alpha-bismuth ferrite / MS2 (remark: not the ground state) / magnetic moment per atom 1.00 μ_B/atom; vs experiment: BiFeO3 (perovskite): saturation moment per atom 0.01 μB (in a saturating field, 5 K, weak ferromagnetism of canted antiferromagnet, epitaxial film, SQUID magnetometry)
orthorhombic gallium vanadate (GaVO4) (space group Cmmm, no. 65) / MACE-MPA-0+D3(BJ) (machine-learned potential) / isotropic shear modulus μ (Hill approximation) 85.00 GPa / Young's modulus (Voigt–Reuss–Hill average) 221.9 GPa / Poisson's ratio from the Hill-averaged bulk and shear moduli 0.305 / polycrystalline longitudinal sound velocity 7.750 km s⁻¹ / polycrystalline shear wave velocity 4.102 km s⁻¹ / ΘD (elastic) 631.2 K